Computed values

r²SCAN+rVV10 predicts that a free-standing (-111) film of 5 cation layers cut from monoclinic (P21/c) ZrO2 (with 1 HCl taken up on each face per 44 Å² cell) (remark: not checked against measurements) has a distance between cation planes 1 and 2, counting inward from the surface (average of top and bottom faces) of 3.142 Å and a distance between cation planes 2 and 3, counting inward from the surface (average of top and bottom faces) of 3.162 Å.
r²SCAN+rVV10 predicts that a freestanding (100)-oriented HfO2 thin film 7 cation layers thick, cut from the ferroelectric orthorhombic Pca2_1 phase (bare slab, polar direction along c) (remark: not checked against measurements) has a distance between cation planes 1 and 2, counting inward from the surface (average of top and bottom faces) of 2.648 Å, a distance between cation planes 2 and 3, counting inward from the surface (average of top and bottom faces) of 2.634 Å and a distance between cation planes 3 and 4, counting inward from the surface (average of top and bottom faces) of 2.623 Å.
r²SCAN+rVV10 gives a free-standing (101) film of 3 cation layers cut from monoclinic (P21/c) Hf0.5Zr0.5O2 (Hf and Zr in alternate planes, bare) (remark: not checked against measurements; the film left that phase as it relaxed, and what it became depends on the search) a separation of cation layers 1 and 2 (layer 1 at the face with the higher vacuum level) of 1.180 Å and a separation of cation layers 2 and 3 (layer 1 at the face with the higher vacuum level) of 1.199 Å.